DFT results

Formula  Space group  System  Functional  Remark  Result
CaLa2Te3  P-3m1  neutral lanthanum antisite on the calcium site, 24-atom cell  r2SCAN+SOC  -  average DOS within approximately ±0.4 eV of the Fermi level 0.551 states/eV per atom
HfZr2TiTe8  P2/m  Br substituting for Te (next to 1 Ti and 2 Zr), 1 in 16  OFR2  -  average DOS within approximately ±0.4 eV of the Fermi level 0.402 states/eV per atom
LaPdGaN  P4/nmm  -  TM  -  average DOS within approximately ±0.4 eV of the Fermi level 0.354 states/eV per atom
CuGa2Te4  P-42m  -  r2SCAN+SOC  -  average DOS within approximately ±0.4 eV of the Fermi level 0.415 states/eV per atom
SrFe2P4  I4/mmm  sulfur substituting for phosphorus, 1 in 16  HSE  -  average DOS within approximately ±0.4 eV of the Fermi level 0.365 states/eV per atom
Pt2Sn3  P63/mmc  Rh substituting for Pt, 25% Rh  HSE  -  average DOS within approximately ±0.4 eV of the Fermi level 0.257 states/eV per atom
ScCu6O8  Fm-3m  neutral interstitial copper, 60-atom cell  HSE  -  average DOS within approximately ±0.4 eV of the Fermi level 0.323 states/eV per atom
Rh2Cu2Zn3  R-3m  ruthenium substituting for rhodium, 12.5% Ru  DFT-LDA  -  average DOS within approximately ±0.4 eV of the Fermi level 0.549 states/eV per atom
Zr6MnCu  Cmmm  -  vdW-DF3-opt2  -  average DOS within approximately ±0.4 eV of the Fermi level 1.050 states/eV per atom
MgSc4C2S  P-6m2  neutral vacancy on the scandium sublattice (6-fold site), 32-atom cell  optB86b-vdW  -  average DOS within approximately ±0.4 eV of the Fermi level 0.394 states/eV per atom
TlInCuCl2Br2  Cmcm  -  GGA-PBEsol  -  average DOS within approximately ±0.4 eV of the Fermi level 0.427 states/eV per atom
CaNi4Au8  C2/m  -  r²SCAN  -  average DOS within approximately ±0.4 eV of the Fermi level 0.730 states/eV per atom
χ-WCo3  -  gold substituting for cobalt, 1 in 18  BEEF-vdW  -  average DOS within approximately ±0.4 eV of the Fermi level 0.889 states/eV per atom; spin polarization near the Fermi level -8.92 %; total magnetic moment per cell 4.417 Bohr magnetons; maximum local spin moment 0.389 Bohr magnetons
VPd9Sn2  P4/mmm  -  MS-PBEl  -  average DOS within approximately ±0.4 eV of the Fermi level 0.518 states/eV per atom; spin polarization near the Fermi level 24.84 %; maximum local spin moment 1.487 Bohr magnetons
MgY3Cu8  Cm  -  r2SCAN+D3(BJ)-ATM  -  average DOS within approximately ±0.4 eV of the Fermi level 0.559 states/eV per atom
1T-TiSe2  P-3m1  -  HSE06+D3(BJ)  -  average DOS within approximately ±0.4 eV of the Fermi level 0.173 states/eV per atom
HfTa5C6  P4/mmm  neutral vacancy on the carbon sublattice (site 2 of 4), 48-atom cell  GGA-PBEsol  -  average DOS within approximately ±0.4 eV of the Fermi level 0.304 states/eV per atom
ZrNi4Ga  F-43m  neutral Zr-on-Ni antisite, 24-atom cell  r²SCAN  -  average DOS within approximately ±0.4 eV of the Fermi level 0.675 states/eV per atom
HfTiCr6C4N4  P-1  -  r2SCAN+rVV10  -  average DOS within approximately ±0.4 eV of the Fermi level 0.488 states/eV per atom
Ti4SiC2As  P-6m2  -  mBEEF  -  average DOS within approximately ±0.4 eV of the Fermi level 0.444 states/eV per atom
La2NiN2  I4/mmm  -  optB88-vdW  -  average DOS within approximately ±0.4 eV of the Fermi level 0.420 states/eV per atom
Ti2Co3Ni  R-3m  manganese substituting for titanium, 1 in 8  HSEsol  doubtful: the cells may be in different spin or electronic states, so their differences needn't come from the stated change  average DOS within approximately ±0.4 eV of the Fermi level 0.521 states/eV per atom
IrPt2S6  C2/m  neutral vacancy on the platinum sublattice, 27-atom cell  HISS  -  average DOS within approximately ±0.4 eV of the Fermi level 0.237 states/eV per atom
VPd9Zn2  P4/mmm  -  GGA-PBEsol  -  average DOS within approximately ±0.4 eV of the Fermi level 0.876 states/eV per atom